Simulation summary

CoMnSe3 [Cc]
functional: r²SCAN
formation energy from the elements: -0.31 eV atom⁻¹

KPt2B [I4/mmm]
functional: r²SCAN
total magnetic moment per atom: 0.00 μ_B/atom